DFT results

Se on Si's site next to interstitial H in diamond cubic Si in Fd-3m (charge +1, C3v symmetry, local vibrational mode: the 2nd highest of 2, a bend or wag of H across its bond to Si, 2-fold degenerate) was studied in r²SCAN, where its harmonic wavenumber equals 795 cm-1, its harmonic wavenumber (64-site cell, one k-point) equals 804 cm-1 and its harmonic wavenumber (D in place of the defect's H) equals 569 cm-1.
Within r²SCAN on r²SCAN+rVV10 geometries, the adsorbed product of the step O-H* + Si2H6 → O-SiH3* + SiH4 on α-cristobalite SiO2(101) with 4.9 single silanols per nm² (coverage 0.61 per nm²) (remark: the product may have lower forms) is found to have a shift of the vacuum level by the adsorbate (relative to the adsorbate-free surface) of -0.19 eV.
Within LC-ωPBE-D3(BJ)/SMD//B3LYP-D4, the aqueous cleavage of the Zr-O bond of Zr(OH)3-OZr(OH)3 (a cluster model of ZrO2) by H2SO4 (3 further explicit waters, etchant at 1 mol/L, its parts already together, a path on which the metal first binds the new group) (remark: this method missed its lab check; includes the metal's uptake of water; the metal may hold too few waters; forms with a further bridge, which can be much lower, were left out) is found to have a Gibbs energy of the reactant complex relative to the separated reactants (25 °C) of -120.9 kJ/mol, a Gibbs energy of the first transition state relative to the separated reactants (Zr-O forms, 25 °C) of -93.6 kJ/mol, a Gibbs energy of the first intermediate relative to the separated reactants (with the bond whole and a new group other than water on the metal, 25 °C) of -157.2 kJ/mol, a Gibbs energy of the second intermediate relative to the separated reactants (with the bond whole and a new group other than water on the metal, 25 °C) of -123.6 kJ/mol, a Gibbs energy of the third transition state relative to the separated reactants (Zr-O breaks, 25 °C) of -108.3 kJ/mol and a Gibbs energy of the product complex relative to the separated reactants (25 °C) of -111.7 kJ/mol.
Within transition-state theory on r²SCAN+rVV10 (no better than guessing on published processes), the initial uptake of bis(ethylbenzene)molybdenum with no inhibitor on bare Mo(110) vs. a-TiO2 (4.1 OH/nm²) (precursor partial pressure 10 Pa) (remark: this method missed its lab check on sticking probabilities; first steps on ideal surfaces, not a film's selectivity; one patch of a glass that a learned potential made; this approach missed its lab check on selectivity; uptake on Mo(110) may be too high; uptake on TiO2 may be too low) is found to have a log10 of the uptake rate on Mo(110) over that on TiO2 (150 °C) of 0.0.
Within r²SCAN + transition-state theory with a kT/h prefactor, a regular O atom near the interface of amorphous SiO2 on amorphous InGaZnO4 (2.2 Å into the amorphous InGaZnO4 from interface 2, total charge +1, reaction: O-H → H on another O, sought towards the channel's middle) (remark: one path at one site in one model; the products have a lower arrangement; not checked against measurements) is found to have a log10 of the zero-point-corrected reverse rate per second (at 125 °C) of 9.0 and a log10 of the zero-point-corrected reverse rate per second (at 400 °C) of 10.8.
Within r²SCAN ΔSCF, an In atom (with a share of the trapped electrons; neighbours O at 2.08, 2.16, 2.38 and 2.40 Å; nearest metal Ga at 2.76 Å; 1.81 Å from the defect) at an O vacancy (charge 0; the missing O was bonded to 2 In and 2 Ga; nearest metals Ga at 1.7 Å, In at 1.8 Å, In at 2.4 Å, Ga at 2.5 Å and In at 3.3 Å) in amorphous InGaZnO4 of low density (5.53 g/cm³) (remark: not checked against measurements; a learned potential made the glass) is found to have a core-level In 3d binding-energy shift (relative to its element's mean in the defect-free film) of -0.33 eV.
Within r²SCAN, an O atom (bonded to 3 Zn; 3.50 Å from the defect) at an O vacancy holding one H (charge -1; as H on metal; the missing O was bonded to 4 Zn; nearest metals Zn at 1.1 Å, Zn at 1.6 Å, Zn at 2.2 Å, Zn at 3.2 Å and Zn at 3.3 Å) in a-In–Ga–Zn–O with cation ratio In:Ga:Zn = 1:1:4 (remark: not checked against measurements; a learned potential made the glass; metals trap two of the electrons, and in HSE06 such forms are almost never as stable as charge +1; includes a lasting rearrangement of the glass; without the cell's charged background, about 0.2 eV higher per unit of positive charge; with the core hole its sign may differ) is found to have an initial-state O 1s binding-energy shift (relative to its element's mean in the defect-free film) of -0.54 eV and an initial-state O 1s binding-energy shift (relative to the same atom without the defect) of -0.03 eV.
N2H4 on Ru(0001) with 5.9 preadsorbed O atoms per nm² (in-plane cell area 1.02 nm²) was studied in rev-vdW-DF2, where its shortest bond from adsorbate N to surface Ru equals 2.20 Å, its N-H bond length within the adsorbate equals 1.03 Å and its N-N bond length within the adsorbate equals 1.45 Å.
clean NiAl(110) with adsorbed N2H4 (intact molecule, surface coverage 1.08 nm^-2) was studied in RPBE, where its shortest bond from adsorbate N to surface Al equals 2.13 Å.
the gas-phase dissociative ionization e⁻ + SiI(NMe2) → SiI⁺ + NMe2 + 2 e⁻ was studied in PBE0-D3(BJ)//ωB97X-D3(BJ) (remark: not checked against measurements), where its thermochemical threshold energy at 0 K equals 11.10 eV.
ZnMe2 adsorbed on Si0.5Ge0.5(100)-(2×1), with one H on each dimer atom (coverage 0.82 per nm², intact) was studied in r²SCAN+rVV10 (remark: not checked against measurements; one random arrangement of the alloy; at best metastable, as a reacted form is lower in r2SCAN+rVV10), where its adsorption energy (negative if bound) equals -0.43 eV.
an isolated pair of neutral Fe and Pd atoms (lowest electronic state found, head-on collision, by centre-of-mass energy) was studied in scalar-relativistic MP2 (remark: not checked against measurements; less sure, as one determinant describes the pair poorly), where its distance of closest approach (at 1 eV) equals 1.779 Å, its distance of closest approach (at 3 eV) equals 1.680 Å and its distance of closest approach (at 30 eV) equals 1.268 Å.
Within ωB97M-V/C-PCM//B3LYP-D4, the aqueous cleavage of the Si-O bond of Si(CH2Cl)(OH)2-OSiH3 (a cluster model of a low-k film or a silane's monolayer) by HF with H3O⁺ (associative reaction path, 1 M etchant as a preformed complex, 3 added explicit waters) (remark: this method missed its lab check; in ωB97M-V/SMD it lies below a neighboring minimum, so is no barrier from that side) is found to have a Gibbs energy of the second transition state relative to the separated reactants (H transfer, 25 °C) of 39.1 kJ/mol.
Within r²SCAN+rVV10, the reaction Si-O + H2 → Si-H + H-O of one molecule with one Si-O bond in porous methylated silica glass (SiCOH) containing two CH3 groups per three Si (modeled by Si27C18O45H54) (single reaction site chosen for low E_TS and low E_product, 1.64 Å bond, first shell of attacked Si: 3 O and 1 C, of leaving O: 2 Si, θ(Si–O–Si) = 128°) (remark: not checked against measurements; the glass is a bond-switching model) is found to have an energy of the molecule beside the bond before it reacts (relative to the free gas and the empty glass) of 0.07 eV.
Within scalar-relativistic LDA, an isolated neutral Os–Pt atom pair (ΔE = E_pair − ΣE_atom, lowest electronic state identified) (remark: not checked against measurements; lacks spin-orbit coupling, which matters here) is found to have an interaction energy (1.8 Å apart) of -0.142 eV, an interaction energy (2 Å apart) of -4.291 eV and an interaction energy (2.2 Å apart) of -5.285 eV.
Within scalar-relativistic Hartree-Fock, an isolated neutral Mg–Sn atom pair (ΔE = E_pair − ΣE_atom, lowest electronic state identified) (remark: not checked against measurements) is found to have an interaction energy (1.1 Å apart) of 69.49 eV, an interaction energy (1.2 Å apart) of 46.66 eV, an interaction energy (1.3 Å apart) of 32.35 eV, an interaction energy (1.4 Å apart) of 23.03 eV, an interaction energy (1.5 Å apart) of 16.58 eV and an interaction energy (1.6 Å apart) of 11.99 eV.